Calculated properties

Within unimolecular rate theory on r2SCAN-D4//PBE0-D3(BJ), gaseous IrCl3 (10 Pa partial pressure, N2 buffer gas at 100 Pa) (remark: the same calculation in ωB97M-V missed its lab check on main-group rates; the vapour is mostly oligomers, which may decompose faster; faster routes may be missing; spin-orbit coupling is treated only roughly) is found to have a log10 of an upper bound on the total one-step unimolecular decomposition rate by way of monomers in s⁻¹ (100 °C) of -32.4, a log10 of an upper bound on the total one-step unimolecular decomposition rate by way of monomers in s⁻¹ (200 °C) of -21.5, a log10 of an upper bound on the total one-step unimolecular decomposition rate by way of monomers in s⁻¹ (300 °C) of -14.4, a log10 of an upper bound on the total one-step unimolecular decomposition rate by way of monomers in s⁻¹ (400 °C) of -9.6 and a temperature at which an upper bound on the total one-step unimolecular decomposition rate by way of monomers reaches 0.01 s⁻¹ of 720 °C.